[r2SCAN meta-GGA] O at the bcc W Σ13 (510)[001] symmetric tilt boundary, A = 0.77 nm² per solute (remark: not checked against measurements; the fracture surfaces are metastable): interstitial free-surface segregation energy relative to bulk W, solute left where the cleavage places it (negative when bound) = -5.10 eV